- CuGe3Pd2Sr2 (Pm): r²SCAN lattice constant c 8.846 Å, density 6.635 g/cm³, mean distance to the nearest neighbour 2.666 Å, mean distance from Sr to its 14 nearest neighbours 3.340 Å
- Li6UO6 (R-3m), Na substituting for Li, 16.7% Na: HSE06 lattice constant c 7.452 Å, mean distance from the doped site to its 4 nearest neighbours 2.246 Å
- Ag3NO3Se (R3c), I_Se center, 1/4 substitution: r²SCAN lattice constant c 12.05 Å, mean distance from the doped site to its 4 nearest neighbours 1.926 Å, change in volume per atom 2.436 %
- O4Sn2Ti (P4_2/mbc), Ir_Sn center, 1/8 substitution: r²SCAN lattice constant c 6.092 Å, mean distance from the doped site to its 3 nearest neighbours 1.992 Å, change in volume per atom -2.233 %
- scheelite-type ScVO4 (I41/a), Cd substituting for V, 1 in 4: r²SCAN lattice constant c 10.37 Å, mean distance from the doped site to its 4 nearest neighbours 2.308 Å, change in volume per atom 11.73 %
- La6MoO12 (R-3), S_O center (next to 1 Mo), 8.33% S-doped: HSE06 lattice constant c 10.16 Å, mean distance from the doped site to its nearest neighbour 2.620 Å, change in volume per atom 6.260 %
- AlCuI4 (I-4), In_Al center, 1/5 substitution: HSE06 lattice constant c 11.43 Å, mean distance from the doped site to its 4 nearest neighbours 2.743 Å
- GaSiTe4 (I-4), Br_Te center, 1/20 substitution: r²SCAN lattice constant c 10.68 Å, mean distance from the doped site to its 2 nearest neighbours 2.536 Å, change in volume per atom 1.492 %
- CdHg2MgS4 (P-4m2): HSE06 (remark: doubtful: two programs disagree under PBEsol) lattice constant c 11.61 Å
- Bi3Te2S (P-3m1), Se substituting for Te (6-fold site), 25% Se: r2SCAN+D3(BJ) (remark: doubtful) lattice constant c 23.77 Å
- Hf5Te4 (I4/m), In_Hf center (13-fold site), 1/15 substitution: r²SCAN lattice constant c 3.838 Å, mean distance from the doped site to its 13 nearest neighbours 3.282 Å, change in volume per atom 1.265 %
- TaP (tantalum phosphide) (I4_1md), N_P center, 1/18 substitution: r²SCAN (remark: doubtful: the k-mesh, or the interpolation on it, may be too coarse) lattice constant c 11.39 Å